DFT results

r2SCAN ΔSCF run on amorphous InGaZnO_x (In/Ga/Zn molar ratio 10/1/1), non-defective cell, melt-quench realization 5 (remark: such values missed their lab check; a learned potential made the glass) finished: shift in mean XPS binding energy difference (O 1s − In 3d), referenced to crystalline In₂O₃ = -0.14 eV, change in the average O 1s − Ga 2p binding energy difference relative to crystalline β-Ga₂O₃ = -0.54 eV, shift in mean XPS binding energy difference (O 1s − Zn 2p), referenced to crystalline ZnO = -0.48 eV